Computed values

As_In point defect close to the HfO₂/InAs(001) interface, In-terminated on the InAs side, 6.7 Å into the InAs from interface 2, the lower cation-terminated (001) face of InAs against HfO2, at a site bonded to 4 As | HSE06 hybrid DFT (remark: one site in one model; one charge is only metastable; this method missed its lab check) | transition level above valence band of InAs (+2/+1): 0.31 eV | transition level below conduction band of InAs (+2/+1): -0.07 eV | transition level above valence band of amorphous HfO2 (+2/+1): 2.39 eV | transition level below conduction band of amorphous HfO2 (+2/+1): 3.16 eV | transition level above valence band of InAs (+1/0): 0.57 eV | transition level below conduction band of InAs (+1/0): -0.33 eV
non-crystalline In–Ga–Zn oxide with [In]:[Ga]:[Zn] = 1:2:1, In atom (bonded to 6 O; 2.58 Å from the defect) at interstitial H (charge +1; as a hydroxyl; nearest metals Zn at 2.4 Å, Ga at 2.4 Å, In at 2.6 Å, In at 2.6 Å and In at 2.7 Å) | LAK on r²SCAN geometries (remark: such values missed their lab check, which had only other elements; a learned potential made the glass) | quadrupole coupling C_Q of ¹¹⁵In: 188 MHz